Simulation summary

Compound; System; Functional; Remark; E_ads − E_ads(clean surface), positive if weaker [eV]
C2H5 adsorbed on a (0001) ruthenium surface already carrying 1.9 ethylcyclopentadienyl ligands per square nanometer; simulation cell of 1.59 nm² in the surface plane; RPBE//rev-vdW-DF2; "the same calculation in rev-vdW-DF2 missed its lab check on clean surfaces; the clean surface's cell may differ in width"; 0.60